Calculated properties

| crystal | case | functional | remark | ferroelectric switching barrier [meV per 4-atom cell] |
|---|---|---|---|---|
| an SnS-type monolayer of SnSiSeTe (Si and Se above, Sn and Te below) | uniform polarization reversal at fixed lattice | DFT (LDA) | not checked against measurements; the gap closes away from the polar form, so it's sensitive to the k-mesh | 213.24 |
| an SnS-type monolayer of SnTe | at +2% strain along the zigzag axis with the other axis held, uniform polarization reversal at fixed lattice | r2SCAN+rVV10 | not checked against measurements | 5.07 |
| 1L PbSnSeTe (SnS-type, top Sn/Te, bottom Pb/Se) | uniform P reversal, clamped lattice | r2SCAN+rVV10 | not checked against measurements | 1.49 |